hybrid DFT (HSE06) run on GaCo4Y4 in C2/m, monoclinic (remark: doubtful: it relaxed to a cell whose proportions differ from the given one's by over 8%) finished: computed energy band gap = 0.00 eV
hybrid DFT (HSE06) run on Co3MoSi5 in P3m1, trigonal finished: computed energy band gap = 0.00 eV
TM run on IrLaSbO6 in P312, trigonal finished: computed energy band gap = 0.00 eV
GW (G0W0 from PBEsol) run on NbGaBa2O6 in P4/mmm, tetragonal, -2.4% strain along [100], no Poisson relaxation finished: computed energy band gap = 2.30 eV
r2SCAN+D3(BJ) run on PbH3BrClF in Pnma, orthorhombic, 2 GPa finished: computed energy band gap = 2.80 eV
hybrid DFT (HSE06) run on Ba3Be3As2PH3 in R3, +0.8% biaxial strain in the (10-10) plane finished: computed energy band gap = 2.10 eV
DFT (r2SCAN) run on Al4SrBaO8 in P1, triclinic finished: computed energy band gap = 4.89 eV
DFT-PBEsol run on SnPtRhSc in I-4m2, tetragonal finished: computed energy band gap = 0.00 eV
rVV10 run on Y3CoAl3Si2 in P-62m, +4.5% shear strain between [0001] and [1-100] finished: computed energy band gap = 0.00 eV
mBEEF run on Ga2InBSb4 in R3m, rhombohedral finished: computed energy band gap = 0.00 eV
HISS run on C12H10O2 in P2_1/c, monoclinic finished: computed energy band gap = 3.71 eV
MS0 run on Hf2S3Te in C2/m, -2% uniaxial strain along [010] finished: computed energy band gap = 0.00 eV
rVV10 run on Ge2Mg3ZnO6 in P4mm finished: computed energy band gap = 0.50 eV
rSCAN run on Co2TiTa in P4/mmm, tetragonal finished: computed energy band gap = 0.00 eV
hybrid DFT (HSE06) run on AlZr3N in Cmcm, orthorhombic, under uniaxial strain of -1.5% in the [001] direction finished: computed energy band gap = 0.00 eV
rev-vdW-DF2 run on TaTiVB3 in Imm2, orthorhombic finished: computed energy band gap = 0.00 eV
hybrid DFT (HSE06) run on Ba2Cu2AsSbF2 in P4mm, +2.4% biaxial strain in the (001) plane finished: computed energy band gap = 0.00 eV
DFT-PBEsol run on Cr5B3 in I4/mcm, tetragonal, -1.5% biaxial strain parallel to (001) finished: computed energy band gap = 0.00 eV; vs measured: unstrained Cr5B3 (I4/mcm): band gap 0 eV (metallic, no gap)
hybrid DFT (HSE06) run on V6O in P-31m, trigonal, fixed Ti6O cell finished: computed energy band gap = 0.00 eV
DFT (r2SCAN) run on Cu3AsS4 in Pm, monoclinic finished: computed energy band gap = 0.00 eV; vs measured: Cu3AsS4 (phase not stated): band gap 1.24 eV (298 K)
PBE0 run on Mn2HgMgTe4 in R3m, rhombohedral (remark: not the ground state) finished: computed energy band gap = 1.81 eV
hybrid DFT (HSE06) run on Al6CoLa in P4/mmm, tetragonal, fixed LaCoGa6 cell finished: computed energy band gap = 0.00 eV
hybrid DFT (HSE06) run on AlSc3N4 in R-3m, rhombohedral finished: computed energy band gap = 1.25 eV
hybrid DFT (HSE06) run on TaZn7 in Fm-3m finished: computed energy band gap = 0.00 eV